When a Zn atom (bonded to 5 O; to 6 O without the defect; 3.00 Å from the defect) at interstitial H (charge -1; as H on metal; nearest metals Ga at 1.7 Å, Zn at 1.8 Å, Ga at 2.2 Å, Zn at 3.0 Å and Ga at 3.1 Å) in amorphous Ga-Zn mixed oxide with a molar Ga-to-Zn ratio of 2:1 is calculated with DFT-r2SCAN (remark: such values missed their lab check; a learned potential made the glass; usually not the lowest form at this charge), the quadrupole coupling C_Q of ⁶⁷Zn is 19.5 MHz and the field-gradient asymmetry η is 0.56.

We ran HSE06 on r2SCAN geometries on a Zn atom (bonded to 3 O; 3.27 Å from the defect) at interstitial H (charge +1; as a hydroxyl; nearest metals Ga at 2.4 Å, Zn at 2.6 Å, Zn at 2.7 Å, In at 2.7 Å and Ga at 3.0 Å) in amorphous multicomponent oxide with In, Ga and Zn cations in a mole ratio of 2:1:3 (remark: such values missed their lab check; a learned potential made the glass; the sign means little, as η is near 1) and found that its quadrupole coupling C_Q of ⁶⁷Zn is -48.3 MHz.

When a Zn atom (bonded to 4 O at 1.94 to 2.04 Å) (the lower in coupling of 2 such) in amorphous Ga-Zn mixed oxide with a molar Ga-to-Zn ratio of 1:5 (defect-free, quenched sample 6) is calculated with r2SCAN with semicore states (remark: such values missed their lab check; a learned potential made the glass), the quadrupole coupling C_Q of ⁶⁷Zn is -14.4 MHz.

We ran DFT-r2SCAN on a Zn atom (bonded to 4 O; 3.93 Å from the defect) at an O vacancy holding two H (charge +2; as one H on metal and a hydroxyl; the missing O was bonded to 1 In and 2 Zn; nearest metals Zn at 1.7 Å, In at 2.1 Å, Zn at 2.5 Å, In at 3.4 Å and In at 3.5 Å) in amorphous In-Zn mixed oxide with a molar In-to-Zn ratio of 2:1 (remark: such values missed their lab check; a learned potential made the glass; the sign means little, as η is near 1) and found that its quadrupole coupling C_Q of ⁶⁷Zn is -12.3 MHz and its field-gradient asymmetry η is 0.95.

We ran HSE06 on r2SCAN geometries on a Zn atom (bonded to 5 O; 3.96 Å from the defect) at an O vacancy holding one H (charge -1; as H on metal; the missing O was bonded to 1 In and 2 Ga; nearest metals Ga at 1.7 Å, Ga at 1.8 Å, In at 2.4 Å, Zn at 2.8 Å and Zn at 3.2 Å) in InGaZnO4 in the amorphous phase (remark: such values missed their lab check; a learned potential made the glass; metals trap two of the electrons, and in HSE06 such forms are almost never as stable as charge +1) and found that its quadrupole coupling C_Q of ⁶⁷Zn is -20.3 MHz.

When a Zn atom (bonded to 4 O; 3.28 Å from the defect) at interstitial H (charge -1; as a hydroxyl; nearest metals Zn at 2.2 Å, Zn at 2.4 Å, Ga at 2.5 Å, Ga at 3.0 Å and Ga at 3.0 Å) in amorphous Ga-Zn mixed oxide with a molar Ga-to-Zn ratio of 1:1 is calculated with HSE06 on r2SCAN geometries (remark: such values missed their lab check; a learned potential made the glass; metals trap two of the electrons; includes a lasting rearrangement of the glass), the quadrupole coupling C_Q of ⁶⁷Zn is 26.1 MHz.

When a Zn atom (bonded to 4 O; 3.99 Å from the defect) at interstitial H (charge -1; as H on metal; nearest metals Zn at 1.6 Å, Zn at 1.9 Å, In at 2.0 Å, Zn at 2.2 Å and In at 3.4 Å) in amorphous multicomponent oxide with In, Ga and Zn cations in a mole ratio of 5:1:6 is calculated with LAK on r2SCAN geometries (remark: such values missed their lab check; a learned potential made the glass; usually not the lowest form at this charge), the quadrupole coupling C_Q of ⁶⁷Zn is -20.8 MHz.

We ran DFT-r2SCAN on a Zn atom (bonded to 4 O; 3.30 Å from the defect) at interstitial H (charge +1; as a hydroxyl; nearest metals Zn at 2.3 Å, Zn at 2.4 Å, Zn at 2.8 Å, Zn at 2.8 Å and Zn at 2.8 Å) in amorphous In-Zn oxide (In:Zn = 1:5) (remark: such values missed their lab check; a learned potential made the glass) and found that its quadrupole coupling C_Q of ⁶⁷Zn is 27.0 MHz and its field-gradient asymmetry η is 0.37.

When a Zn atom (bonded to 4 O; 3.19 Å from the defect) at interstitial H (charge -1; as H on metal; nearest metals Ga at 1.6 Å, Ga at 2.7 Å, Ga at 2.9 Å, Zn at 3.2 Å and Zn at 3.4 Å) in amorphous multicomponent oxide with In, Ga and Zn cations in a mole ratio of 1:2:1 is calculated with DFT-r2SCAN (remark: such values missed their lab check; a learned potential made the glass; usually not the lowest form at this charge), the quadrupole coupling C_Q of ⁶⁷Zn is -22.2 MHz and the field-gradient asymmetry η is 0.78.

When a Zn atom (bonded to 4 O; 3.05 Å from the defect) at an O vacancy holding one H (charge -1; as H on metal; the missing O was bonded to 2 In and 2 Zn; nearest metals In at 1.9 Å, Zn at 2.1 Å, Zn at 2.1 Å, In at 2.2 Å and Zn at 3.5 Å) in amorphous In-Zn oxide (In:Zn = 1:2) is calculated with HSE06 on r2SCAN geometries (remark: such values missed their lab check; a learned potential made the glass; it may ionize in a larger cell; metals trap two of the electrons, and in HSE06 such forms are almost never as stable as charge +1), the quadrupole coupling C_Q of ⁶⁷Zn is 24.9 MHz.

When a Zn atom (bonded to 5 O; to 6 O without the defect; 2.71 Å from the defect) at interstitial H (charge -1; as a hydroxyl; nearest metals Ga at 2.3 Å, Ga at 2.4 Å, Ga at 2.4 Å, Zn at 2.7 Å and Ga at 3.1 Å) in amorphous Ga-Zn oxide (Ga:Zn = 5:1) is calculated with LAK on r2SCAN geometries (remark: such values missed their lab check; a learned potential made the glass; metals trap two of the electrons; includes a lasting rearrangement of the glass), the quadrupole coupling C_Q of ⁶⁷Zn is -14.2 MHz.

We ran LAK on r2SCAN geometries on a Zn atom (bonded to 3 O and 1 H; to 4 O without the defect; 1.74 Å from the defect) at an O vacancy holding one H (charge +1; as H on metal; the missing O was bonded to 1 Ga and 3 Zn; nearest metals Zn at 1.7 Å, Zn at 2.1 Å, Ga at 2.7 Å, Zn at 2.7 Å and Ga at 3.5 Å) in amorphous In-Ga-Zn oxide (In:Ga:Zn = 1:3:6) (remark: such values missed their lab check; a learned potential made the glass) and found that its quadrupole coupling C_Q of ⁶⁷Zn is -16.0 MHz.

We ran DFT-r2SCAN on a Zn atom (bonded to 4 O; 3.91 Å from the defect) at interstitial H (charge -1; as H on metal; nearest metals Ga at 1.6 Å, Ga at 2.4 Å, Zn at 3.0 Å, Zn at 3.2 Å and Zn at 3.3 Å) in amorphous Ga-Zn mixed oxide with a molar Ga-to-Zn ratio of 1:2 (remark: such values missed their lab check; a learned potential made the glass; usually not the lowest form at this charge; includes a lasting rearrangement of the glass) and found that its quadrupole coupling C_Q of ⁶⁷Zn is 19.7 MHz and its field-gradient asymmetry η is 0.35.

We ran DFT-r2SCAN on a Zn atom (bonded to 4 O; 3.49 Å from the defect) at an O vacancy with one H 4.2 Å away (charge -1; as H on metal; the missing O was bonded to 1 In and 3 Zn; the metals nearest to the vacant site are Ga at 1.5 Å, In at 1.8 Å, Zn at 2.5 Å, Zn at 2.6 Å and Zn at 3.3 Å) in amorphous In-Ga-Zn oxide (In:Ga:Zn = 1:1:4) (remark: such values missed their lab check; a learned potential made the glass; metals trap two of the electrons, and in HSE06 such forms are almost never as stable as charge +1) and found that its quadrupole coupling C_Q of ⁶⁷Zn is 13.8 MHz and its field-gradient asymmetry η is 0.40.

We ran DFT-r2SCAN on a Zn atom (bonded to 5 O; 2.83 Å from the defect) at interstitial H (charge -1; as a hydroxyl; nearest metals In at 2.6 Å, In at 2.6 Å, Zn at 2.8 Å, In at 2.9 Å and Zn at 3.1 Å) in amorphous multicomponent oxide with In, Ga and Zn cations in a mole ratio of 2:1:2 (remark: such values missed their lab check; a learned potential made the glass; it may ionize in a larger cell; metals trap two of the electrons, and in HSE06 such forms are almost never as stable as charge +1) and found that its quadrupole coupling C_Q of ⁶⁷Zn is 13.5 MHz and its field-gradient asymmetry η is 0.61.

We ran LAK on r2SCAN geometries on a Zn atom (bonded to 4 O at 1.87 to 2.01 Å) in amorphous multicomponent oxide with In, Ga and Zn cations in a mole ratio of 1:1:2 (defect-free, quenched sample 7) (remark: such values missed their lab check; a learned potential made the glass) and found that its quadrupole coupling C_Q of ⁶⁷Zn is -23.2 MHz.

When a Zn atom (bonded to 4 O; 2.84 Å from the defect) at interstitial H (charge -1; as a hydroxyl; nearest metals Ga at 2.4 Å, Ga at 2.8 Å, Zn at 2.8 Å, In at 2.9 Å and In at 3.1 Å) in amorphous In-Ga-Zn oxide (In:Ga:Zn = 2:3:1) is calculated with LAK on r2SCAN geometries (remark: such values missed their lab check; a learned potential made the glass; it may ionize in a larger cell; metals trap two of the electrons, and in HSE06 such forms are almost never as stable as charge +1; includes a lasting rearrangement of the glass), the quadrupole coupling C_Q of ⁶⁷Zn is 18.0 MHz.

We ran HSE06 on r2SCAN geometries on a Zn atom (bonded to 4 O; 3.72 Å from the defect) at interstitial H (charge -1; as H on metal; nearest metals In at 1.8 Å, In at 2.3 Å, In at 2.5 Å, In at 3.1 Å and In at 3.1 Å) in amorphous In-Zn mixed oxide with a molar In-to-Zn ratio of 5:1 (remark: such values missed their lab check; a learned potential made the glass; usually not the lowest form at this charge; includes a lasting rearrangement of the glass) and found that its quadrupole coupling C_Q of ⁶⁷Zn is 18.6 MHz.

When a Zn atom (bonded to 5 O; to 4 O without the defect; 2.62 Å from the defect) at interstitial H (charge +1; as a hydroxyl; nearest metals Zn at 2.5 Å, Zn at 2.6 Å, Zn at 2.6 Å, In at 2.6 Å and In at 2.8 Å) in amorphous In-Zn mixed oxide with a molar In-to-Zn ratio of 1:1 is calculated with LAK on r2SCAN geometries (remark: such values missed their lab check; a learned potential made the glass), the quadrupole coupling C_Q of ⁶⁷Zn is 13.4 MHz.

When a Zn atom (bonded to 5 O; 3.70 Å from the defect) at interstitial H (charge +1; as a hydroxyl; nearest metals In at 2.5 Å, Ga at 2.5 Å, Zn at 2.9 Å, In at 2.9 Å and In at 3.1 Å) in amorphous multicomponent oxide with In, Ga and Zn cations in a mole ratio of 5:1:3 is calculated with HSE06 on r2SCAN geometries (remark: such values missed their lab check; a learned potential made the glass; includes a lasting rearrangement of the glass), the quadrupole coupling C_Q of ⁶⁷Zn is 10.8 MHz.

We ran HSE06 on r2SCAN geometries on a Zn atom (bonded to 3 O; to 4 O without the defect; 2.63 Å from the defect) at an O vacancy (charge +2; the missing O was bonded to 1 Ga and 3 Zn; nearest metals Zn at 2.4 Å, Zn at 2.5 Å, Zn at 2.6 Å, Ga at 2.7 Å and In at 3.1 Å) in amorphous multicomponent oxide with In, Ga and Zn cations in a mole ratio of 3:2:1 (remark: such values missed their lab check; a learned potential made the glass) and found that its quadrupole coupling C_Q of ⁶⁷Zn is 58.5 MHz.